Simulation summary

According to hybrid DFT (HSE06), bismuth substituting for aluminum in wurtzite aluminium nitride (charge state +2) (remark: from a small supercell, whose images affect the defect strongly) has a Bi-N bond length (3 nearest N atoms) of 2.07 angstrom, a Bi–N bond-stretching stiffness for each of the 3 N atoms closest to Bi of 15.8 eV/Å², a separation between bismuth and its 4th closest neighboring nitrogen atom of 2.10 angstrom and a spring constant along the line from bismuth to the 4th closest nitrogen atom of 13.6 eV/Å².